Calculated properties

AuPtLaSi2 [P4/nmm], (100) facet, 10.8 Å film by DFT-r2SCAN => mean nearest-neighbour distance 2.612 Å, z_max − z_min of the slab's atomic positions 8.832 Å, minimum nearest-neighbour distance 2.397 Å
Ga2In2Se5Te [Cm], nanosheet, 2 layers by r²SCAN+D3(BJ) => mean nearest-neighbour distance 2.475 Å, vertical distance between the top and bottom atoms 16.61 Å, average interlayer spacing 9.889 Å
IrCrTi2 [Fm-3m], (110) facet, 6.4 Å film by DFT-r2SCAN => mean nearest-neighbour distance 2.601 Å, z_max − z_min of the slab's atomic positions 4.426 Å, minimum nearest-neighbour distance 2.521 Å
RhIr [Pmmn], (010) facet, 11.4 Å film by DFT-r2SCAN => mean nearest-neighbour distance 2.648 Å, z_max − z_min of the slab's atomic positions 9.415 Å, minimum nearest-neighbour distance 2.619 Å
Fe2Zr3Si4, (010) film, about 8 Å thick (on the ordered crystal's own axes), with Cu for the outermost Fe by DFT-PBEsol => mean nearest-neighbour distance 2.419 Å, vertical distance between the top and bottom atoms 6.060 Å, distance from a substituent to the closest unsubstituted atom of the slab 2.287 Å
GaNi5Se2 [I4/mmm], nanosheet, 2 layers by r²SCAN+rVV10 => mean nearest-neighbour distance 2.354 Å, vertical distance between the top and bottom atoms 15.64 Å, average interlayer spacing 9.152 Å
Cs2HfCl4Br2 [C2/m], (001) surface, 12.2 Å film by DFT-HSE06 => mean nearest-neighbour distance 2.766 Å, z_max − z_min of the slab's atomic positions 9.547 Å, minimum nearest-neighbour distance 2.445 Å
Au2Ag2SnBi [I4mm], (100) surface, 8.3 Å film by DFT-r2SCAN => mean nearest-neighbour distance 2.830 Å, z_max − z_min of the slab's atomic positions 6.788 Å, minimum nearest-neighbour distance 2.783 Å
AcNaTe2 [R-3m], (11-20) facet, 7.1 Å film by DFT-HSE06 => mean nearest-neighbour distance 3.196 Å, z_max − z_min of the slab's atomic positions 4.797 Å, minimum nearest-neighbour distance 3.149 Å
La5PAs4 [Immm], (100) facet, 6.5 Å film by DFT-PBEsol => mean nearest-neighbour distance 2.969 Å, z_max − z_min of the slab's atomic positions 4.261 Å, minimum nearest-neighbour distance 2.899 Å
IrLa2Ge, slab model of the (100) surface, about 11 Å thick (on the ordered crystal's own axes), with Sc for the outermost La by DFT-PBEsol => mean nearest-neighbour distance 2.764 Å, vertical distance between the top and bottom atoms 9.125 Å, distance from a substituent to the closest unsubstituted atom of the slab 2.739 Å
β-tungsten monoboride [Cmcm], (100) facet, 7.9 Å film by DFT-r2SCAN => mean nearest-neighbour distance 2.063 Å, z_max − z_min of the slab's atomic positions 6.315 Å, minimum nearest-neighbour distance 1.812 Å
Al4Pt2Ti [R-3m], (11-20) facet, 10.7 Å film by DFT-r2SCAN (remark: doubtful) => mean nearest-neighbour distance 2.544 Å, z_max − z_min of the slab's atomic positions 8.939 Å, minimum nearest-neighbour distance 2.423 Å
La3GeS2 [Immm], (100) facet, 8.5 Å film by DFT-r2SCAN => mean nearest-neighbour distance 2.882 Å, z_max − z_min of the slab's atomic positions 6.476 Å, minimum nearest-neighbour distance 2.821 Å
IrCuS2 [C2/m], (100) facet, 11.7 Å film by DFT-HSE06 => mean nearest-neighbour distance 2.329 Å, z_max − z_min of the slab's atomic positions 10.97 Å, minimum nearest-neighbour distance 2.204 Å
Pd6Ba2GeAs [R-3m], (11-20) facet, 13.3 Å film by DFT-r2SCAN => mean nearest-neighbour distance 2.606 Å, z_max − z_min of the slab's atomic positions 12.48 Å, minimum nearest-neighbour distance 2.440 Å
PdNb2 [I4/mcm], (101) facet, 6.0 Å film by DFT-r2SCAN => mean nearest-neighbour distance 2.587 Å, z_max − z_min of the slab's atomic positions 4.485 Å, minimum nearest-neighbour distance 2.556 Å
ScIn2Se4 [R-3m], sheet, 2 layers by r²SCAN+D3(BJ) => mean nearest-neighbour distance 2.639 Å, vertical distance between the top and bottom atoms 24.15 Å, average interlayer spacing 13.61 Å
Ni6PdFe2, slab model of the (001) surface, about 7 Å thick (on the ordered crystal's own axes), with Mn for the outermost Ni by DFT-PBEsol => mean nearest-neighbour distance 2.468 Å, vertical distance between the top and bottom atoms 6.646 Å, distance from a substituent to the closest unsubstituted atom of the slab 2.475 Å
HfTe2Cl2 [C2/m], (001) facet, 12.9 Å film by DFT-PBEsol => mean nearest-neighbour distance 2.597 Å, z_max − z_min of the slab's atomic positions 11.51 Å, minimum nearest-neighbour distance 2.518 Å
Zn4Cr [I4/m], (110) facet, 4.2 Å film by DFT-r2SCAN => mean nearest-neighbour distance 2.589 Å, z_max − z_min of the slab's atomic positions 2.839 Å, minimum nearest-neighbour distance 2.584 Å
HgCd2O3 [R-3m], (11-20) facet, 6.8 Å film by DFT-HSE06 => mean nearest-neighbour distance 2.082 Å, z_max − z_min of the slab's atomic positions 5.623 Å, minimum nearest-neighbour distance 1.959 Å
Sn3Mg6Sr2 [P-62m], (10-10) facet, 14.9 Å film by DFT-r2SCAN => mean nearest-neighbour distance 2.985 Å, z_max − z_min of the slab's atomic positions 13.14 Å, minimum nearest-neighbour distance 2.823 Å
IrTiO4 [I4_1md], (110) facet, 4.6 Å film by DFT-r2SCAN => mean nearest-neighbour distance 1.840 Å, z_max − z_min of the slab's atomic positions 4.308 Å, minimum nearest-neighbour distance 1.809 Å
Fe5WSi4 [P4/mmm], (110) surface, 3.8 Å film by DFT-PBEsol => mean nearest-neighbour distance 2.354 Å, z_max − z_min of the slab's atomic positions 2.362 Å, minimum nearest-neighbour distance 2.322 Å
PdRb2F3Br [Amm2], (110) facet, 7.2 Å film by DFT-r2SCAN => mean nearest-neighbour distance 2.228 Å, z_max − z_min of the slab's atomic positions 6.810 Å, minimum nearest-neighbour distance 1.964 Å
Heusler SnCo2Ti, (110) facet, 6.4 Å film by DFT-PBEsol => mean nearest-neighbour distance 2.491 Å, z_max − z_min of the slab's atomic positions 4.700 Å, minimum nearest-neighbour distance 2.418 Å
Ni2PdCo [I-4m2], (100) facet, 8.9 Å film by DFT-PBEsol => mean nearest-neighbour distance 2.471 Å, z_max − z_min of the slab's atomic positions 7.323 Å, minimum nearest-neighbour distance 2.417 Å
In2AgCa3 [P4/mmm], (110) facet, 10.5 Å film by DFT-r2SCAN => mean nearest-neighbour distance 3.151 Å, z_max − z_min of the slab's atomic positions 8.600 Å, minimum nearest-neighbour distance 3.005 Å
B3NPAs [Cm], (010) facet, 5.9 Å film by DFT-r2SCAN => mean nearest-neighbour distance 1.698 Å, z_max − z_min of the slab's atomic positions 5.011 Å, minimum nearest-neighbour distance 1.417 Å
americium(III) oxychloride (AmOCl) [P4/nmm], (100) facet, 5.9 Å film by DFT-PBEsol => mean nearest-neighbour distance 2.458 Å, z_max − z_min of the slab's atomic positions 3.986 Å, minimum nearest-neighbour distance 2.189 Å
RhNbTaTi [P4mm], (110) facet, 6.7 Å film by DFT-r2SCAN => mean nearest-neighbour distance 2.682 Å, z_max − z_min of the slab's atomic positions 4.707 Å, minimum nearest-neighbour distance 2.589 Å